When an O atom (bonded to 3 In at 2.01 to 2.16 Å) in amorphous In-Ga-Zn-O (In:Ga:Zn = 3:2:1) (defect-free, quenched sample 8) is calculated with HSE06 on r2SCAN geometries (remark: such values missed their lab check; a learned potential made the glass), the electric quadrupole coupling constant C_Q of the O-17 nucleus is 4.61 MHz. When an O atom (bonded to 2 Ga and 1 Zn at 1.88 to 1.97 Å) in amorphous In-Ga-Zn-O (In:Ga:Zn = 1:4:1) (defect-free, quenched sample 6) is calculated with r²SCAN (remark: such values missed their lab check; a learned potential made the glass), the electric quadrupole coupling constant C_Q of the O-17 nucleus is 2.41 MHz and the quadrupolar asymmetry is 0.10. When an O atom (bonded to 2 In and 2 Zn; 3.11 Å from the defect) at an O vacancy holding one H (charge -1; as H on metal; the missing O was bonded to 4 Zn; nearest metals Zn at 1.6 Å, Zn at 1.6 Å, Zn at 1.8 Å, Zn at 2.1 Å and Zn at 3.3 Å) in a-In-Zn-O (cation ratio In:Zn = 1:2) is calculated with r²SCAN (remark: such values missed their lab check; a learned potential made the glass; it may ionize in a larger cell; metals trap two of the electrons, and in HSE06 such forms are almost never as stable as charge +1), the electric quadrupole coupling constant C_Q of the O-17 nucleus is -2.08 MHz and the quadrupolar asymmetry is 0.38. We ran r²SCAN on an O atom (bonded to 1 In, 1 Ga and 1 Zn at 1.87 to 2.13 Å) in amorphous In-Ga-Zn-O (In:Ga:Zn = 3:1:1) (defect-free, quenched sample 7) (remark: such values missed their lab check; a learned potential made the glass) and found that its electric quadrupole coupling constant C_Q of the O-17 nucleus is 4.27 MHz and its quadrupolar asymmetry is 0.30. We ran HSE06 on r2SCAN geometries on an O atom (bonded to 2 In and 1 Ga at 1.84 to 2.14 Å) in amorphous In-Ga-Zn oxide (In:Ga:Zn = 10:1:1) (defect-free, quenched sample 5) (remark: such values missed their lab check; a learned potential made the glass) and found that its electric quadrupole coupling constant C_Q of the O-17 nucleus is 4.93 MHz. We ran r²SCAN on an O atom (bonded to 3 Ga; 3.23 Å from the defect) (the higher in coupling of 2 such) at interstitial H (charge -1; as a hydroxyl; nearest metals Ga at 2.4 Å, Ga at 2.6 Å, Ga at 2.6 Å, Ga at 2.7 Å and Ga at 2.8 Å) in amorphous form of Ga₂O₃ (remark: such values missed their lab check; a learned potential made the glass; metals trap two of the electrons; includes a lasting rearrangement of the glass) and found that its electric quadrupole coupling constant C_Q of the O-17 nucleus is 6.62 MHz and its quadrupolar asymmetry is 0.76. When an O atom (bonded to 3 Ga; 2.51 Å from the defect) at an O vacancy holding two H (charge +2; as one H on metal and a hydroxyl; the missing O was bonded to 1 In and 2 Ga; nearest metals Ga at 1.8 Å, Ga at 1.9 Å, In at 2.3 Å, Ga at 3.1 Å and Ga at 3.3 Å) in amorphous In-Ga oxide (In:Ga = 1:5) is calculated with LAK on r2SCAN geometries (remark: such values missed their lab check; a learned potential made the glass), the electric quadrupole coupling constant C_Q of the O-17 nucleus is 3.43 MHz. We ran LAK on r2SCAN geometries on an O atom (bonded to 2 In, 1 Ga and 1 Zn; to 3 In and 1 Zn without the defect; 1.91 Å from the defect) at an O vacancy (charge +2; the missing O was bonded to 1 In, 1 Ga and 1 Zn; nearest metals Ga at 1.8 Å, Zn at 2.1 Å, In at 2.4 Å, Zn at 3.3 Å and In at 3.4 Å) in amorphous In-Ga-Zn-O (In:Ga:Zn = 5:1:3) (remark: such values missed their lab check; a learned potential made the glass) and found that its electric quadrupole coupling constant C_Q of the O-17 nucleus is 2.28 MHz. We ran LAK on r2SCAN geometries on an O atom (bonded to 4 In; 3.88 Å from the defect) at an O vacancy with one H 2.6 Å away (charge -1; as H on metal; the missing O was bonded to 3 In and 1 Zn; the metals nearest to the vacant site are Ga at 1.7 Å, In at 1.7 Å, In at 2.5 Å, In at 2.9 Å and Zn at 3.2 Å) in amorphous In-Ga-Zn-O (In:Ga:Zn = 4:1:1) (remark: such values missed their lab check; a learned potential made the glass; metals trap two of the electrons, and in HSE06 such forms are almost never as stable as charge +1) and found that its electric quadrupole coupling constant C_Q of the O-17 nucleus is -2.47 MHz. We ran HSE06 on r2SCAN geometries on an O atom (bonded to 2 In and 2 Ga at 1.90 to 2.22 Å) in amorphous In-Ga oxide (In:Ga = 2:1) (defect-free, quenched sample 8) (remark: such values missed their lab check; a learned potential made the glass) and found that its electric quadrupole coupling constant C_Q of the O-17 nucleus is 2.59 MHz. When an O atom (bonded to 2 In and 1 Ga; to 1 In and 2 Ga without the defect; 3.13 Å from the defect) at an O vacancy (charge +2; the missing O was bonded to 1 In and 2 Ga; nearest metals In at 2.1 Å, Ga at 2.2 Å, Ga at 2.4 Å, Ga at 3.0 Å and Ga at 3.7 Å) in a-In-Ga-O (cation ratio In:Ga = 1:2) is calculated with r²SCAN (remark: such values missed their lab check; a learned potential made the glass; includes a lasting rearrangement of the glass), the electric quadrupole coupling constant C_Q of the O-17 nucleus is 1.97 MHz and the quadrupolar asymmetry is 0.78. We ran r²SCAN on an O atom (neighbours Ga at 1.80 Å (which has 5 O), In at 2.13 Å (5 O), In at 2.25 Å (4 O); 3.41 Å from the defect) at an O vacancy with one H 3.9 Å away (charge -1; as H on metal; the missing O was bonded to 2 Ga and 1 Zn; the metals nearest to the vacant site are Ga at 1.3 Å, Ga at 2.1 Å, In at 2.1 Å, Ga at 3.3 Å and Ga at 3.4 Å) in amorphous In-Ga-Zn-O (In:Ga:Zn = 1:2:1) (remark: such values missed their lab check; a learned potential made the glass; metals trap two of the electrons, and in HSE06 such forms are almost never as stable as charge +1) and found that its electric quadrupole coupling constant C_Q of the O-17 nucleus is 3.52 MHz and its quadrupolar asymmetry is 0.67.